Simulation summary

Crystal & Symmetry & Functional & Remark & Result \\
\hline
YTi3N4 & Pm-3m & rSCAN & doubtful: it includes the strain energy of another functional's geometry & formation energy -1.74 eV atom⁻¹ \\
Ta$_{2}$V$_{3}$Si & No. 194 & PBE & - & volume per atom 14.8 Å³ per atom \\